Calculated properties

LDA on r2SCAN+rVV10 geometries predicts that aluminum replacing hafnium paired with a vacancy of oxygen at the 180-degree domain wall on (100) in polar orthorhombic (Pca21) HfO2 (with the tetragonal pattern reversed and the polar layers in register, charge +1, defect at (0, 0, 0) and (0.25, -0.25, 0.25) of the non-polar parent's cell, 3-fold O site, one defect per 51 Å² of wall, wall moving with oxygen crossing the cation plane) (remark: not checked against measurements; the defect changes its form as the wall passes; a layer can be half reversed, so the wall's places are only nominal; the wall slides freely from some places; uncorrected for its images' field, which can attract the wall) has an overall migration barrier of the domain wall past the defect in the easier direction of 1.100 eV and an overall migration barrier of the domain wall past the defect in the harder direction of 1.287 eV.

LDA on r2SCAN+rVV10 geometries gives two Sc atoms substituting for Al, paired, at the 180° domain wall on (10-10) in wurtzite AlN (zigzag inversion domain wall IDB*, charge 0, defect on sites (0.333, 0.667, 0) and (-0.667, -0.333, 0) of the non-polar prototype cell, one defect in every 93 Å² of wall plane, wall held planar throughout its motion) (remark: not checked against measurements) an overall migration barrier of the domain wall past the defect in the easier direction of 3.063 eV, an overall migration barrier of the domain wall past the defect in the harder direction of 3.079 eV and a pristine-wall migration barrier for the same area of wall of 2.976 eV.

r2SCAN on r2SCAN+rVV10 geometries predicts that Si in place of Hf at the 180° domain wall on (100) in polar orthorhombic (Pca21) HfO2 (with the tetragonal pattern kept and the polar layers in register, charge 0, defect at (0.5, 0, 0.5) of the non-polar parent's cell, one defect per 51 Å² of wall, wall moving with oxygen staying in its cation tetrahedron) (remark: not checked against measurements; the wall slides freely from some places; the fixed cell favours places midway through a step; depends on the cell's width; a well on the path isn't counted) has an overall migration barrier of the domain wall past the defect in the easier direction of 1.594 eV and an overall migration barrier of the domain wall past the defect in the harder direction of 1.594 eV.

r2SCAN+rVV10 predicts that substitutional Al on the Hf site at the 90° head-to-tail (011) domain wall of orthorhombic Pca2_1 Hf0.5Zr0.5O2 (a twin that exchanges b and c, by the operation (a,c,b), cations ordered in planes that alternate along a, charge -1, defect at (0, 0, 0) of the non-polar parent's cell, one defect per 75 Å² of wall, wall moving with oxygen staying in its cation tetrahedron) (remark: not checked against measurements; the periodic cell distorts the wall's potential step; the wall slides freely from some places; uncorrected for its images' field, which can attract the wall) has an overall migration barrier of the domain wall past the defect in the easier direction of 0.355 eV and an overall migration barrier of the domain wall past the defect in the harder direction of 0.412 eV.

HSE06 on r2SCAN+rVV10 geometries gives lanthanum substituted for hafnium and complexed with one oxygen vacancy at the head-to-tail 90° (011) domain boundary in orthorhombic Hf0.5Zr0.5O2 (space group Pca21) (a twin that exchanges b and c, by the operation (a,c,b), cations ordered in planes that alternate along a, charge +1, defect at (0, 0, 0) and (0.25, -0.25, -0.25) of the non-polar parent's cell, 3-fold O site, one defect per 75 Å² of wall, wall moving with oxygen staying in its cation tetrahedron) (remark: not checked against measurements; the periodic cell distorts the wall's potential step; the wall slides freely from some places; only estimated from the clean wall's barrier; uncorrected for its images' field, which can attract the wall) an overall migration barrier of the domain wall past the defect in the easier direction of 0.607 eV and an overall migration barrier of the domain wall past the defect in the harder direction of 0.609 eV.

LDA on r2SCAN+rVV10 geometries predicts that paired Sc_Ga and O_N substituents at the 180° DW on (21-30) in wz-GaN (kinked IDB*, kink spacing 2½ cells, migrating by kink motion, charge state +1, defect at fractional coordinates (0.333, 0.667, 0) and (-0.333, 0.333, 0) of the nonpolar parent cell, one defect per 87 Å² of wall) (remark: not checked against measurements; uncorrected for its images' field, which can attract the wall) has an overall migration barrier of the domain wall past the defect in the easier direction of 1.456 eV and an overall migration barrier of the domain wall past the defect in the harder direction of 1.482 eV.

PBEsol on r2SCAN+rVV10 geometries predicts that substitutional Y on the Hf site at the 90° head-to-tail (011) domain wall of orthorhombic Pca2_1 HfO2 (b↔c twin, twin operation (a,c,b), charge state -1, defect at (0.5, 0.5, 0) in the nonpolar parent cell, wall area 74 Å² per defect, O atoms remain in their cation tetrahedra during wall motion) (remark: not checked against measurements; the periodic cell distorts the wall's potential step; the wall slides freely from some places; uncorrected for its images' field, which can attract the wall) has an overall migration barrier of the domain wall past the defect in the easier direction of 0.167 eV and an overall migration barrier of the domain wall past the defect in the harder direction of 0.189 eV.

LDA on r2SCAN+rVV10 geometries gives a vacancy of oxygen at the 180-degree domain wall on (100) in polar orthorhombic (Pca21) HfO2 (with the tetragonal pattern reversed and the polar layers in register, charge +2, defect at (0.25, 0.25, 0.25) of the non-polar parent's cell, 4-fold O site, one defect per 51 Å² of wall, wall moving with oxygen crossing the cation plane) (remark: not checked against measurements; the wall slides freely from some places; uncorrected for its images' field, which can attract the wall) an overall migration barrier of the domain wall past the defect in the easier direction of 0.423 eV and an overall migration barrier of the domain wall past the defect in the harder direction of 0.425 eV.

r2SCAN on r2SCAN+rVV10 geometries gives strontium replacing hafnium paired with a vacancy of oxygen at the 180-degree domain wall on (100) in polar orthorhombic (Pca21) HfO2 (with the tetragonal pattern reversed and the polar layers in register, charge 0, defect at (0, 0, 0) and (0.25, -0.25, 0.25) of the non-polar parent's cell, 3-fold O site, one defect per 51 Å² of wall, wall moving with oxygen crossing the cation plane) (remark: not checked against measurements; the wall slides freely from some places; the top may be too high, as the path runs back on itself) an overall migration barrier of the domain wall past the defect in the easier direction of 1.450 eV and an overall migration barrier of the domain wall past the defect in the harder direction of 1.470 eV.

PBEsol on r2SCAN+rVV10 geometries predicts that paired Mg_Al and O_N substituents at the 180° DW on (10-10) in wz-AlN (zigzag inversion domain wall IDB*, charge 0, defect on sites (0.333, 0.667, 0) and (-0.333, 0.333, 0) of the non-polar prototype cell, one defect in every 93 Å² of wall plane, wall held planar throughout its motion) (remark: not checked against measurements) has an overall migration barrier of the domain wall past the defect in the easier direction of 3.071 eV, an overall migration barrier of the domain wall past the defect in the harder direction of 3.098 eV and a pristine-wall migration barrier for the same area of wall of 2.868 eV.

r2SCAN on r2SCAN+rVV10 geometries gives Y in place of Zr paired with a vacancy of O at the 180° domain wall on (100) in polar orthorhombic (Pca21) ZrO2 (with the tetragonal pattern reversed and the polar layers in register, charge +1, defect at (0, 0, 0) and (0.25, -0.25, -0.25) of the non-polar parent's cell, 3-fold O site, one defect per 51 Å² of wall, wall moving with oxygen crossing the cation plane) (remark: not checked against measurements; the wall slides freely from some places; a well on the path isn't counted; uncorrected for its images' field, which can attract the wall) an overall migration barrier of the domain wall past the defect in the easier direction of 1.035 eV and an overall migration barrier of the domain wall past the defect in the harder direction of 1.189 eV.

r2SCAN+rVV10 gives a substitutional Mg–Hf pair on Al sites at the 180° (11-20) domain wall of wurtzite AlN (armchair-type inversion boundary, defect complex of charge 0 at fractional coordinates (0.333, 0.667, 0) and (-0.667, -0.333, 0) of the nonpolar parent phase, one per 107 Å² of wall, flat-wall motion imposed) (remark: not checked against measurements) an overall migration barrier of the domain wall past the defect in the easier direction of 2.120 eV, an overall migration barrier of the domain wall past the defect in the harder direction of 2.120 eV and a pristine-wall migration barrier for the same area of wall of 2.042 eV.